Calculated properties

PET-OMat-S (machine-learned potential) gives CoAgCu2 (space group Pmm2) (+0.8% uniaxial strain along [001]) an energy relative to the unstrained cell of 0.238 meV/atom and a uniaxial stress, positive in tension of 0.747 GPa.